Task: estimate the DFT-PBEsol result for AgNi₂Sc₄Zn [#166].
Answer: volume 17 Å³/atom

Task: estimate the PET-MAD-S 1.6 (machine-learned potential) result for SeSi₂Sn₄Te [#187].
Answer: volume 25 Å³/atom